initially bare GaAs(110), then modified (added Cl: 8.9 per nm²), recoil ejection of GaCl3 from the surface, kick along the outward normal to the group GaCl3 as a whole, which has 1 Ga-Cl bond to the surface and whose Ga lies 1.78 Å below the highest atom, 1.35 nm² cell at 0 K, one trajectory after a recoil of 0.6829 eV
functional: r²SCAN molecular dynamics
maximum pull-back force F_max(GaCl₃): 0.46 eV/Å
GaCl₃ height relative to its initial position at maximum force: 0.570 Å
θ of ejected GaCl₃ (from the normal, on clearing the surface): 28 degrees
E∥ of GaCl₃ as it clears the surface: 0.02 eV
rotational and vibrational kinetic energy of GaCl₃ on leaving the surface: 0.04 eV
total kinetic energy of the slab atoms at the moment the GaCl₃ comes clear: 0.04 eV